DFT results

Crystal; Symmetry; Case; Functional; Remark; ⁶⁹Ga principal hyperfine coupling constant (smallest in magnitude) [MHz]; Intermediate-magnitude principal value of the ⁶⁹Ga hyperfine tensor [MHz]; ⁶⁹Ga principal hyperfine coupling constant (largest in magnitude) [MHz]
wurtzite gallium mononitride; P6_3mc, No. 186; Mn(Ga)–Li(Ga) complex, charge +1, spin 1/2, about Cs symmetry, nucleus: Ga with 4 N at 1.93 to 2.02 Å, 3.2 Å from the atom with the most spin, mean of 2 alike; DFT-HSE06; "the ground state is unsure; may not be the lowest state of this charge; may be spin-contaminated; the isotropic part lacks core polarization"; 48.9; 49.6; 60.9